Computed values

When Hf2ZrSe6 (space group No. 148) is calculated with r2SCAN+D3(BJ), the E_f is -1.6 eV/atom.
When Ge3S2BrCl (space group No. 8) is calculated with DFT-LDA (remark: doubtful: it includes the strain energy of another functional's geometry), the E_f is -0.6 eV/atom.
When BeCu2GeS4 (space group No. 121) is calculated with DFT-LDA, the E_f is -0.6 eV/atom.
When HfZrS3Te (space group Cm) is calculated with HSE06+D3(BJ), the E_f is -1.6 eV/atom.
We ran DFT (PBEsol) on La2Co2SnSi (space group No. 99) (remark: doubtful: it relaxed to a cell whose proportions differ from the given one's by over 8%) and found that its E_f is -0.6 eV/atom.
When MgZn2Sn2Se5 (space group R3m) is calculated with PET-OMat-S (machine-learned potential), the E_f is -0.5 eV/atom.
We ran PET-OMAD-S (machine-learned potential) on Ba2Ag (space group No. 139) and found that its E_f is -0.1 eV/atom.
We ran N12 on VPb2I6 (space group C2/m) (remark: doubtful: it includes the strain energy of another functional's geometry) and found that its E_f is -0.5 eV/atom.
We ran r2SCAN+rVV10 on TiCoNiAl (space group F-43m) (remark: doubtful: it includes the strain energy of another functional's geometry) and found that its E_f is -0.6 eV/atom.
We ran DFT (r2SCAN) on BeCuAlSe3 (space group Cm) and found that its E_f is -0.8 eV/atom.
We ran vdW-DF2 on La2LiCuZn4 (space group No. 38) and found that its E_f is -0.3 eV/atom.
We ran PET-OMat-S (machine-learned potential) on NiCuAl (space group No. 44) and found that its E_f is -0.3 eV/atom.